Crystal  Symmetry  Case  Method  Remark  Result
Ti6GaC4  Pmmn  (010) facet, slab: large  RPBE  -  RPBE-calculated hydrogen adsorption energy ΔE_H* -1.24 eV; RPBE-calculated nitrogen adsorption energy ΔE_N* -2.55 eV; ΔE_H* − ΔE_N* (RPBE) 1.314 eV
BaMg4Si3  P4/mmm  (102) facet  RPBE  -  RPBE-calculated hydrogen adsorption energy ΔE_H* -0.50 eV
A15 Mo3Ge  Pm-3n  (100) facet  RPBE  -  RPBE-calculated hydrogen adsorption energy ΔE_H* -0.72 eV; energy of adsorption of OH (GGA-RPBE) -0.994 eV; RPBE ΔΔE_ads (H − OH) 0.28 eV
Hf3Si2  P4/mbm  -  RPBE  -  RPBE-calculated hydrogen adsorption energy ΔE_H* -1.075 eV
NiMo6Te8  P1  (001) facet  RPBE  -  RPBE-calculated hydrogen adsorption energy ΔE_H* 0.30 eV; energy of adsorption of OH (GGA-RPBE) 0.172 eV; RPBE ΔΔE_ads (H − OH) 0.13 eV
FeNi4  I4/m  (121) facet  RPBE  -  RPBE-calculated hydrogen adsorption energy ΔE_H* -0.43 eV; energy of adsorption of OH (GGA-RPBE) -0.07 eV; RPBE ΔΔE_ads (H − OH) -0.36 eV
Al2SnS4  Cccm  (010) facet  RPBE  relaxed again to a volume 9% larger than its try's  RPBE-calculated hydrogen adsorption energy ΔE_H* 1.39 eV
Zr3InC  Cmcm  (010) facet  RPBE  -  RPBE-calculated hydrogen adsorption energy ΔE_H* -0.61 eV
Pt  -  (111) facet  RPBE  -  RPBE-calculated hydrogen adsorption energy ΔE_H* -0.33 eV; RPBE-calculated oxygen adsorption energy ΔE_O* 1.50 eV; ΔE_H* − ΔE_O* (RPBE) -1.82 eV
CaZnBi2  P4/nmm  (102) facet  RPBE  -  RPBE-calculated hydrogen adsorption energy ΔE_H* 0.27 eV
Nb2Te2S  P21/m  (10-1) facet  RPBE  -  RPBE-calculated hydrogen adsorption energy ΔE_H* 0.47 eV
Hf3Ge2  P4/mbm  (001) facet, slab: large  RPBE  -  RPBE-calculated hydrogen adsorption energy ΔE_H* -0.926 eV
Ti2GaGe3  Amm2  -  RPBE  −0.06 eV on another face  RPBE-calculated hydrogen adsorption energy ΔE_H* 0.34 eV
TbCoGe  Pnma  (101) facet  RPBE  -  RPBE-calculated hydrogen adsorption energy ΔE_H* -0.84 eV
Ta8Sn  I4/mmm  (110) facet  RPBE  -  RPBE-calculated hydrogen adsorption energy ΔE_H* -0.86 eV; energy of adsorption of OH (GGA-RPBE) -1.56 eV; RPBE ΔΔE_ads (H − OH) 0.70 eV
YHf4N6  Cmcm  (130) surface  RPBE  -  RPBE-calculated hydrogen adsorption energy ΔE_H* -0.35 eV